DFT (r2SCAN) run on MoV (Cmmm, no. 65), (1 0 1) surface plane finished: vacuum work function = 4.02 eV
DFT (r2SCAN) run on Ti3Ge (I-4, no. 82), (1 0 0) surface plane finished: vacuum work function = 3.80 eV
DFT (r2SCAN) run on TiZr4HfSi4 (P4/m, no. 83), (3 1 0) surface plane finished: vacuum work function = 3.79 eV
DFT (r2SCAN) run on Hf3Si2 (P4/mbm), (100) surface finished: vacuum work function = 3.75 eV
DFT (r2SCAN) run on RhSm2Ge3 (P63/mmc, no. 194), (11-22) surface plane finished: vacuum work function = 3.63 eV
r2SCAN+rVV10 run on La3Pt4Al7 (C2/m), (100) surface finished: vacuum work function = 3.18 eV
r2SCAN+rVV10 run on In9Cu4Ca11 (Cmmm, no. 65), (2 3 0) surface plane finished: vacuum work function = 3.52 eV
DFT (LDA) run on WGeAs (C2/m, no. 12), (2 0 -1) surface plane finished: vacuum work function = 4.90 eV